We ran r²SCAN on rhombohedral CsClF6 [R-3] (remark: without LO-TO splitting) and found that its top optical phonon is 579 cm⁻¹.
We ran GGA-PBEsol on monoclinic InLiCs2I4 [P2/m] and found that its bulk modulus is 14 GPa.
We ran r²SCAN on Au3Cu [Pm-3m] (-1.5% uniaxial strain along [111]) and found that its lowest optical phonon at the zone centre (negative if imaginary) is 77.63 cm⁻¹.
When monoclinic CaSr3SiGeO8 [C2] is calculated with HSE, the energy of formation is -2.83 eV per atom.